DFT results

| compound | symmetry | case | theory | remark | result |
|---|---|---|---|---|---|
| tellurium interstitial embedded in the layer of an unsupported 2H-WTe2 monolayer | - | - | rev-vdW-DF2 | the same atoms are lower as another defect; such values missed their lab check | (+1/0) donor level above the valence band 0.44 eV; (+1/0) donor level below the conduction band 0.65 eV; (+1/0) charge transition level relative to the vacuum level -4.45 eV; (0/−1) acceptor level above the valence band 1.06 eV; (0/−1) acceptor level below the conduction band 0.04 eV; (0/-1) charge transition level relative to the vacuum level -3.84 eV |
| β-Si3N4 | P63/m | Pt on Si's site, net spin 1 μB at charge -1 and 0 μB at charge -2 | HISS | the spin is unsure; this method missed its lab check | (−1/−2) double acceptor level above the valence band 3.73 eV; (−1/−2) double acceptor level below the conduction band 2.90 eV |
| vacancy of Mo in free-standing monolayer MoS2 (2H) under 2% biaxial compression | - | - | rev-vdW-DF2 | such values missed their lab check | (−1/−2) double acceptor level above the valence band 2.10 eV; (−1/−2) double acceptor level below the conduction band -0.29 eV; (-1/-2) charge transition level relative to the vacuum level -3.97 eV |
| InAl7N8 | Cm | Er on In's site, an ordered alloy | r2SCAN with HSE06 band edges + a polaron self-interaction correction | the host's gap may be too narrow; 4f levels left out | (+1/0) donor level above the valence band 0.54 eV; (+1/0) donor level below the conduction band 4.00 eV |
| 3C-silicon carbide | - | molybdenum in an interstitial position | G₀W₀@r2SCAN + r2SCAN relaxation energies | a lower state may be missing; less sure for a partly filled d or f shell; a charge may not be stable; an unsure finite-size correction; not converged with the cell's size; not checked against measurements | (+4/+3) transition level above the valence band 0.08 eV |
| Co_W with adjacent adsorbed H in monolayer 2H-WS2 without substrate | - | - | r2SCAN+rVV10 + spin-orbit coupling | such values missed their lab check | (+1/0) donor level above the valence band 0.12 eV; (+1/0) donor level below the conduction band 1.59 eV; (+1/0) charge transition level relative to the vacuum level -5.61 eV; (0/−1) acceptor level above the valence band 1.16 eV; (0/−1) acceptor level below the conduction band 0.55 eV; (0/-1) charge transition level relative to the vacuum level -4.56 eV |
| α-aluminum oxide | R-3c | copper in an interstitial position, minimum-energy configuration at every charge state | DD-r2SCAN | not checked against measurements | (+2/+1) double donor level above the valence band 4.13 eV; dε(+2/+1)/dP, referenced to the VBM -8 meV/GPa; pressure coefficient of the depth of the (+2/+1) charge transition level below the conduction band edge 58 meV/GPa |
| tungsten(VI) oxide | P21/c | chlorine dopant on an oxygen site, 4e site, 2-fold W coordination, ⟨d⟩ = 1.97 Å | HSE06 + a hydrogenic model with r2SCAN's band mass | the host's gap is unsure; this method missed its lab check | (+1/0) donor level above the valence band 3.10 eV; (+1/0) donor level below the conduction band 0.01 eV |
| tetragonal zirconium dioxide | - | tungsten in an interstitial position | DFT-HSE06 | a lower state may be missing; spin-orbit coupling matters here, and is left out; less sure for a partly filled d or f shell; the host's gap may be too narrow; this method missed its lab check | (+4/+2) transition level above the valence band 3.09 eV; (+4/+2) transition level below the conduction band 2.64 eV |
| HZO | Pc | oxygen self-interstitial, alloy with ordered site occupancies, energetically preferred defect structure taken separately for each charge | DFT-HSE06 | not checked against measurements | (0/−2) transition level above the valence band 2.33 eV; dε(0/-2)/dP, referenced to the VBM 1 meV/GPa; pressure coefficient of the depth of the (0/-2) charge transition level below the conduction band edge 9 meV/GPa |
| substrate-free 1L black phosphorus (phosphorene) with one adsorbed Na atom | - | - | r2SCAN+rVV10 + spin-orbit coupling | depends on the cell's size; such values missed their lab check | (+1/0) donor level above the valence band 0.57 eV; (+1/0) donor level below the conduction band 0.46 eV; (+1/0) charge transition level relative to the vacuum level -4.63 eV |
| disilicon dinitride oxide | Cmc21 | cadmium dopant on a silicon site | r2SCAN with HSE06 band edges + a polaron self-interaction correction | the host's gap may be too narrow; the carriers probably lie mostly on the host's atoms | (−1/−2) double acceptor level above the valence band 2.56 eV; (−1/−2) double acceptor level below the conduction band 4.06 eV |